| Compound | Case | Method | Remark | Result |
|---|---|---|---|---|
| bare Cu(111) | reaction [C4H9S]* + Hf(OiPr)4 → OiPr* + [C4H9S]Hf(OiPr)3* (Hf(OiPr)4 = tetraisopropoxohafnium) at a full inhibitor layer of butanethiol (bound by BuSH → C4H9S* + ½ H2; 6.1 per nm²), 1.48 nm² cell | optB88-vdW//r2SCAN+rVV10 | not checked against measurements; a higher saddle may lie on the way; a surface atom is drawn up, over an unknown barrier; an inhibitor lifts off the surface, over an unknown barrier; an unconfirmed saddle | TS energy relative to separated reactants 1.47 eV; ΔE‡ (from the adsorbed state) 2.49 eV |
| otherwise clean Si0.75Ge0.25(001)-2×1, strained to the lattice of Si (−1.0%) | reaction Cl* + H* → HCl(g) (recombinative desorption) at neighbouring atoms of two dimers in one row (Ge-Cl and Ge-H), 2.36 nm² cell | transition-state theory on RPBE//r2SCAN+rVV10 | r2SCAN+rVV10 missed its lab check on barriers; one random arrangement of the alloy; the products lie above the transition state; the saddle may be that of another motion | lg(k/s⁻¹) at 400 °C 5.9; lg(k/s⁻¹) at 600 °C 7.8; lg(k/s⁻¹) at 800 °C 9.1; lg(k/s⁻¹) at 1000 °C 9.9 |